DFT results

* isolated slab with 6 metal-atom layers built from bulk P21/c ZrO$_{2}$ in the (111) orientation, clean surfaces, 1 Sr substituting for Zr and 1 O vacancy per 49 Å² cell, dopants in the subsurface (second) cation layer: r2SCAN+rVV10 (remark: this method missed its lab check; includes a lasting rearrangement of the host) segregation energy from the film's middle (negative if favorable) -1.122 eV per Sr
* the reaction CH3OH* → CH2OH* + H* on Ir(111) precovered with 7.8 CO per nm², 1.03 nm² cell: harmonic transition-state theory on optB88-vdW//rev-vdW-DF2 (remark: the same calculation in rev-vdW-DF2 missed its lab check on clean surfaces' barriers; the layer rearranges into a higher form than its reference, and a lower one may exist) log10 of the forward rate constant in s⁻¹ (200 °C) 2.0, log10 of the forward rate constant in s⁻¹ (300 °C) 3.8, log10 of the forward rate constant in s⁻¹ (400 °C) 5.1, log10 of the backward rate constant in s⁻¹ (300 °C, per site at unit coverages) 4.8, log10 of the reaction probability per collision from the gas (300 °C, if the layer doesn't block it) -9.5
* pristine Rh(111) slab, band of the wag of CH2 bonded to C and two Rh (one mode per cell) at the reacting site before the step Et* + H* → C2H6 (earlier: C2H6 dissociates at a bond to H), simulation cell of 1.0 nm²: rev-vdW-DF2 (remark: not checked against measurements) infrared intensity (per cell, field normal to the surface) 2.9 km/mol
* HfZrO4 (space group Pc), Sc on Hf's site next to Y on Zr's site, polar orthorhombic phase, Hf and Zr in alternate (001) planes, charge 0: r2SCAN meta-GGA Bader charge of O (one atom 3.0 Å from the defect's centre) -1.34 e, Bader charge of O (one atom 3.4 Å from the defect's centre) -1.33 e, Bader charge of O (one atom 3.7 Å from the defect's centre) -1.33 e, Bader charge of O (one atom 3.8 Å from the defect's centre) -1.35 e, Bader charge of O (one atom 3.9 Å from the defect's centre) -1.32 e, Bader charge of O (mean over 2 atoms 4.0 Å from the defect's centre) -1.34 e
* surface reaction acac* + HI* → Hacac* + I* on copper (111), Hacac: acetylacetone (enol), acac: acetylacetonate: harmonic transition-state theory on r2SCAN+rVV10//rev-vdW-DF2 (remark: the same calculation in rev-vdW-DF2 missed its lab check on barriers; no saddle, as the path falls straight to the products) log10 of the forward rate constant in s⁻¹ (200 °C, per site at unit coverages) 13.0, log10 of the forward rate constant in s⁻¹ (300 °C, per site at unit coverages) 13.1, log10 of the forward rate constant in s⁻¹ (400 °C, per site at unit coverages) 12.8, log10 of the backward rate constant in s⁻¹ (300 °C, per site at unit coverages) 0.2
* reaction 5 Ti(CH3CH(CH3)O)4(g) + 3 SiH3CH3(g) → Ti5Si3(s) + 20 CH3C(CH3)O(g) + 3/2 C2H4(g) + 16 H2(g): r2SCAN+rVV10//rev-vdW-DF2 (remark: this method missed its lab check, putting depositions too far uphill) electronic reaction energy 35.21 eV, reaction free energy with each gas at 1 bar (200 °C) 10.24 eV, reaction free energy with each gas at 1 bar (300 °C) 5.86 eV, reaction free energy with each gas at 1 bar (400 °C) 1.48 eV
* OH-terminated α-cristobalite SiO$_{2}$(101) with 4.9 single Si-OH groups per nm², band of the Si-O stretch of OH bonded to Hf and Si (one mode per cell) at the reacting site after the step O-Hf(OMe)3* + H2S → O-Hf(OMe)2(SH)* + MeOH (earlier: Hf(OMe)4 monomer binds at O-H and loses OMe as MeOH), simulation cell of 1.6 nm²: rev-vdW-DF2 (remark: such values missed their lab check in r2SCAN+rVV10; the product may have lower forms; less sure, as it couples to atoms that were held) harmonic wavenumber 806 cm-1
* amorphous In-Ga-Zn oxide (In:Ga:Zn = 1:3:2), H atom (neighbours Zn at 1.56 Å (which has 3 O), Ga at 1.92 Å (4 O); nearest O at 2.34 and 2.48 Å) at interstitial H (charge -1; as H on metal; nearest metals Zn at 1.6 Å, Ga at 1.9 Å, Ga at 2.7 Å, Zn at 2.7 Å and Zn at 3.6 Å): r2SCAN meta-GGA (remark: such values missed their lab check, which had only other elements; a learned potential made the glass; usually not the lowest form at this charge) quadrupole coupling C_Q of ²H 0.066 MHz, field-gradient asymmetry η 0.34